crystal	system	functional	remark	initial-state O 1s binding-energy shift (relative to its element's mean in the defect-free film) [eV]	initial-state O 1s binding-energy shift (relative to the same atom without the defect) [eV]
underdense amorphous InGaZnO$_4$ of density 4.75 g/cm³	O atom (bonded to 1 In and 2 Zn; 3.92 Å from the defect) at an O vacancy holding two H (charge +2; as one H on metal and a hydroxyl; the missing O was bonded to 2 In and 1 Ga; nearest metals Ga at 1.7 Å, In at 2.0 Å, In at 2.3 Å, In at 3.6 Å and Zn at 4.6 Å)	r²SCAN	not checked against measurements; a learned potential made the glass; without the cell's charged background, about 0.2 eV higher per unit of positive charge; with the core hole its sign may differ	-0.12	-0.04